DFT results

r²SCAN+U predicts that NpCl3 (space group P63/m) has a neptunium site moment of 3.78 μ_B.

r²SCAN+U gives Mn3CrO6 (space group R-3) a manganese site moment of 3.44 μ_B.

r²SCAN+U gives NiTaO4 (space group I41md) a nickel site moment of 1.17 μ_B.

r2SCAN meta-GGA gives Rb2LiYbF6 (space group Fm-3m) an ytterbium site moment of 0.96 μ_B.

r2SCAN meta-GGA predicts that YAg3Ti4O12 (space group Im-3) has a silver site moment of 0.31 μ_B and an oxygen site moment of 0.09 μ_B.

r2SCAN meta-GGA predicts that Cs2MgZn3F12 (space group R-3m) has a zinc site moment of 0.23 μ_B.

r2SCAN meta-GGA predicts that V2Fe2Co2GeSi (space group P-4m2) has an iron site moment of 1.00 μ_B and a cobalt site moment of 1.24 μ_B.

r²SCAN+U predicts that Rb2Np3RuO12 (space group P-1) has a ruthenium site moment of 1.03 μ_B.

r2SCAN meta-GGA gives Ni15PdGe4 (space group P4/mmm) a palladium site moment of 0.26 μ_B.

r2SCAN meta-GGA gives V6Mn5Co (space group Immm) a cobalt site moment of 0.91 μ_B.

r²SCAN+rVV10 gives Rb4PaU3Te8 (space group R-3m) a protactinium site moment of 1.45 μ_B and a uranium site moment of 2.79 μ_B.

r2SCAN meta-GGA predicts that ScMnPt2 (space group I4/mmm) has a manganese site moment of 4.16 μ_B and a platinum site moment of 0.16 μ_B.

r2SCAN meta-GGA predicts that Sc6CrBi2 (space group P-62m) has a chromium site moment of -3.12 μ_B.

r2SCAN meta-GGA predicts that LiGdPt4 (space group F-43m) has a gadolinium site moment of 7.07 μ_B.

r²SCAN+U gives AcAlPuO6 (space group P312) a plutonium site moment of 2.15 μ_B and an oxygen site moment of -0.09 μ_B.

r²SCAN+U predicts that Na2LiTiCl6 (space group P1) has a titanium site moment of 0.84 μ_B.

r²SCAN+U+rVV10 gives Co(AsF3)2(AsF6)2 (space group P21/c) a cobalt site moment of 2.65 μ_B.

r2SCAN meta-GGA gives MnCo4Zn (space group C2/m) a manganese site moment of 3.44 μ_B and a zinc site moment of -0.07 μ_B.

r²SCAN+rVV10 gives Cr2Te3 (space group R-3) a tellurium site moment of -0.20 μ_B.

r²SCAN+rVV10 predicts that Ba8IrO2 (space group C2/m) has an iridium site moment of 0.03 μ_B.

r²SCAN+rVV10 predicts that U(P2S6)2 (space group I4_1/a) has a uranium site moment of 1.88 μ_B.

r²SCAN+rVV10 gives Ba2RhZn (space group R3m) a rhodium site moment of 0.05 μ_B.

r²SCAN+U gives Rb3NpF8 (space group I4/mmm) a neptunium site moment of 1.80 μ_B.

r2SCAN meta-GGA predicts that La4ZnC (space group C2/c) has a zinc site moment of 0.06 μ_B.

r²SCAN+U predicts that CsRbUCl6 (space group P-31c) has a uranium site moment of 1.88 μ_B.

r2SCAN meta-GGA predicts that Fe2Ni (space group Cmcm) has a nickel site moment of 0.93 μ_B.

r2SCAN meta-GGA predicts that CsCdZnF6 (space group Imma) has a cadmium site moment of 0.07 μ_B and a zinc site moment of 0.25 μ_B.

r²SCAN+U predicts that Mn2Pt2O7 (space group Fd-3m) has a manganese site moment of 3.93 μ_B and a platinum site moment of -0.09 μ_B.

r2SCAN meta-GGA predicts that V3MoMn4 (space group Pmmm) has a molybdenum site moment of -1.13 μ_B.

r²SCAN+U predicts that Pu7SbBr12 (space group R-3) has an antimony site moment of -0.13 μ_B.

r2SCAN meta-GGA gives Sc2Fe2Co15 (space group R-3m) a scandium site moment of -0.41 μ_B and an iron site moment of 2.93 μ_B.

r2SCAN meta-GGA gives Ti4AuZn3 (space group Pmma) a gold site moment of 0.08 μ_B.